Simulation summary

transition-state theory on PBEsol with r2SCAN+rVV10's prefactor gives a single Sb atom adsorbed at the B step edge (triangular microfacet) of Ir(111) (remark: the same calculation in r2SCAN+rVV10 missed its lab check on barriers) a single-path hop rate of a step-attached adatom along the step foot at 25 °C of 3.2 s⁻¹, a single-path hop rate of a step-attached adatom along the step foot at 100 °C of 710 s⁻¹, a single-path hop rate of a step-attached adatom along the step foot at 250 °C of 330000 s⁻¹ and a single-path hop rate of a step-attached adatom along the step foot at 400 °C of 1e+07 s⁻¹.
r²SCAN gives brittle cleavage parallel to the (110) crystallographic plane of ScN (scandium nitride) [Fm$\bar{3}$m] (interlayer spacing 1.59 Å at the cut, mixed Sc/N termination on both faces) a decohesion stress at 1.4 Å opening without atomic relaxation of 25.0 GPa, a decohesion stress at 1.9 Å opening without atomic relaxation of 14.5 GPa, a decohesion stress at 2.6 Å opening without atomic relaxation of 6.12 GPa and a decohesion stress at 3.6 Å opening without atomic relaxation of 1.78 GPa.
rev-vdW-DF2 gives an adlayer of SiCl on Rh(100) (1.16 nm² cell) (remark: lies above a mixture of thinner and denser layers in rev-vdW-DF2) a Φ(θ = 3.4 nm⁻²) of 5.74 eV, an average Bader charge per adsorbate at a coverage of 3.4 nm⁻² of 0.63 e, a Φ(θ = 5.2 nm⁻²) of 5.76 eV and an average Bader charge per adsorbate at a coverage of 5.2 nm⁻² of 0.64 e.
HSE06 on r2SCAN+rVV10 geometries predicts that wurtzite ZnO with Se on 2.08% of the anion sites (stress-free, Zn48O47Se cell, uniform polarization reversal through the layered hexagonal structure) (remark: not checked against measurements) has a ΔE$_{sw}$ (switching barrier) of 141.4 meV per formula unit.
PBE0-D3(BJ)//ωB97X-D3(BJ) predicts that the gas-phase ion-pair formation e⁻ + MoCl(NMe2) → MoCl⁻ + NMe2⁺ (rearranged) + e⁻ (remark: not checked against measurements; a ground state's spin is unsure) has a thermochemical threshold E$_{th}$(0 K) of 7.67 eV.
HSE06-D3(BJ)//r2SCAN+rVV10 gives the etch step (*O)2SiF2 + H(g) → (*O)SiHF2 + *O• (H• breaking the Si-O back bond, from the Si side; once the site has reacted with 1 HF) on amorphous SiO$_2$ surface with a coverage of 4.1 OH/nm² (site with one Si initially coordinated to two F (1.57, 1.58 Å) and two O (1.60, 1.61 Å), cleavage of its 1.61 Å bond, 1.45 nm² surface cell) (remark: this method missed its lab check on barriers; a lower path may exist; one patch of a glass that a learned potential made; one site of one small amorphous model; semilocal DFT tends to lower or remove radicals' barriers; the saddle may be that of another motion; the surface is metastable, as it has a lower form) an E$_{act}$ (adsorbed reactants → TS) of 2.55 eV, an E$_{TS}$ (relative to separated reactants) of 2.52 eV, an E$_a$,rev of 0.65 eV and an overall activation energy (maximum energy increase from any state to any subsequent state) of 2.55 eV.
rev-vdW-DF2//r2SCAN+rVV10 predicts that the reaction SiH3* → SiH2* + H* (decomposition of an adsorbed fragment; the group's H moves to a surface Si atom that is bonded to its site) at the two atoms of one dimer (Si-SiH3 and bare Si) on otherwise H-terminated 3C-SiC(001)-(2×1) surface (A = 1.52 nm² per surface cell) (remark: not checked against measurements) has a ΔE$_{rxn}$ of 0.09 eV.
PBE0-D3(BJ)/SMD//B3LYP-D4 predicts that the Si-Ge bond-breaking step in wet etching of SiGe (modeled by the Si(GeH$_3$)(OH)$_2$-GeH$_3$ cluster) by liquid water (associative pathway in pure water, 3 extra explicit H2O) (remark: this method missed its lab check) has a G(TS1) − G(separated reactants) for Si–O formation at 25 °C of 61.6 kJ mol⁻¹, a Gibbs energy change from the separated reactants to the first intermediate (adduct) at 25 °C of 55.8 kJ mol⁻¹, a free energy of the second transition state (Si–Ge bond breaking and hydrogen transfer) with respect to the isolated reactants at 25 °C of 68.8 kJ mol⁻¹ and a ΔG of the second intermediate vs. separated reactants (bond broken, new group bound to the center, 25 °C) of 44.7 kJ mol⁻¹.
HSE06 ΔSCF predicts that an N atom (bonded to 3 Si at 1.72 to 1.76 Å; 3.4 Å from the defect's centre; 3.9 Å into the amorphous Si4O5N2 from the interface) at an N dangling bond (backed by two Si) with added F (charge 0; 3.7 Å into the amorphous Si4O5N2 from the interface) in a stack of Si$_4$O$_5$N$_2$ on (001) silicon (remark: atoms' shifts narrowly missed their lab check; one small model of the interface) has a N 1s binding energy shift relative to the average inside the defect-free amorphous Si$_4$O$_5$N$_2$ of 0.14 eV.
a mean-field microkinetic model on RPBE//rev-vdW-DF2 (worse than guessing on published processes) predicts that thermal ALD of RuAl on Al/Ru-terminated RuAl(110) from Ru(dmbd)(CO)3, then Al(CH3)3 (doses: 10 Pa for 2 s then 100 Pa for 10 s, with 5 s purges, dmbd: 2,3-dimethylbutadiene) (remark: this model missed its lab check; the model has no sink for the precursor's carbon, so any that stays limits growth; no growth of RuAl, with solid C favoured; that may be false, as this functional puts deposition too far uphill; not yet steady) has a net number of Al atoms deposited per unit area per cycle at 300 °C of 0.021 atoms/nm² and a net number of Ru atoms deposited per unit area per cycle at 300 °C of 0.00 atoms/nm².
HISS gives nitrogen substituting for oxygen in polar orthorhombic hafnium oxide [Pca2$_1$] (O site with 4 Hf ligands, mean bond length 2.18 Å, net spin moment 0 μB when the charge is +5 and 1 μB when it is +4, metastable geometry at charge +4) (remark: it has rearranged away from the named sites; one charge is never the lowest (negative U); an unsure charge correction; a lower structure may be missing; this method missed its lab check) a charge-state transition level (5+/4+) referenced to the VBM of 4.50 eV and a charge-state transition level (5+/4+) under the CBM of 2.47 eV.
LDA predicts that the AbbA BccB-to-AbbA CaaC sliding transition of a parallel GaSe-type AlS bilayer (stacking order: bottom → top, anions: uppercase) (remark: not checked against measurements) has a fixed lattice constant (a = a$_{monolayer}$) of 3.513 Å, a Δ(V$_{vac}$,top − V$_{vac}$,bottom) of -17.9 mV, an out-of-plane 2D switchable polarisation (magnitude of ΔP$_z$/2) of 0.079 pC/m, an interlayer slip barrier of 11.10 meV per unit cell, an energy barrier per unit area for interlayer sliding of 1.038 meV/Å^2 and an ideal interlayer shear strength of 260 MPa.
LAK ΔSCF on r2SCAN geometries gives an In atom (neighbours O at 2.10, 2.13, 2.14, 2.22 and 2.24 Å; H at 1.97 Å; nearest metal In at 3.15 Å; 1.97 Å from the defect) at an O vacancy holding one H (charge +1; as H on metal; the missing O was bonded to 3 In; nearest metals In at 2.2 Å, In at 2.5 Å, In at 2.6 Å, In at 2.8 Å and Ga at 3.0 Å) in amorphous indium gallium oxide with an atomic In:Ga ratio of 3:1 (remark: not checked against measurements; a learned potential made the glass; without the cell's charged background, about 0.2 eV higher per unit of positive charge) an In 3d binding energy relative to the average for indium in the defect-free film of -0.16 eV.
HISS gives an O$_2$ molecule at an interstitial site in amorphous InGaZnO with an In:Ga:Zn ratio of 2:1:2 (averaged over sites lining the voids) (remark: a learned potential made the glass; not checked against measurements, and a related check on crystals missed) an effective correlation energy U_eff of 0.10 eV.
RPBE at r2SCAN's lattice gives a defect pair of beryllium substituting for gallium and phosphorus substituting for nitrogen in GaN (gallium nitride) (C1-symmetric defect with net charge +1) a mean Be–N distance (defect Be to 3 N neighbours) of 1.689 Å.
RPBE at r2SCAN's lattice gives a defect pair of silicon substituting for germanium and an oxygen vacancy in rutile germanium dioxide [P4$_2$/mnm] (charge 0, C2v symmetry, local vibrational mode: the 2nd highest of 2, in a phonon gap) (remark: its lab check passed, but had no case like this; may lie within the host's longitudinal optical band) a harmonic frequency of 468 1/cm.